Simulation summary

Crystal	Symmetry	System	Functional	Vertical distance above the unrelaxed step edge [Å]	in-plane offset Δx from the unrelaxed step edge in the step-down direction [Å]	Closest H-Al contact [Å]
aluminum (Al)	Fm-3m	H atom adsorption on the (111) surface, unreconstructed, with the B step (close-packed, with a triangular microfacet), on the vicinal (332) surface with terraces 13.1 Å wide, one H per 8.5 Å of step, with H at the step, bonded to 1 Al of the terrace and 1 Al of the step's edge	DFT-PBEsol	-0.92	1.89	1.87